First-principles data

Formula & Symmetry & System & Method & Remark & Substitution energy [eV] \\
\hline
intermetallic Ba₇Al₁₀ & R3̄m & point defect Ge_Al (site 2 of 3), on 1 of 20 sublattice sites & BEEF-vdW & doubtful: it includes the strain energy of another functional's geometry & -0.6 \\
ferroelectric LiTaO3 & R3c & P substituting for O, 1 in 24 & MACE-MPA-0 (machine-learned potential) & - & 8.0 \\
rock-salt SnSe & Fm-3m & As substituting for Sn, 1 in 16 & SCAN+rVV10 & doubtful: it includes the strain energy of another functional's geometry & 1.1 \\
Ba₁₀Bi₄O₃ (barium bismuth oxide) & I4/mmm & point defect Si_Bi (9-fold site), on 1 of 8 sublattice sites & r²SCAN+SOC & doubtful: it includes the strain energy of another functional's geometry & 1.5 \\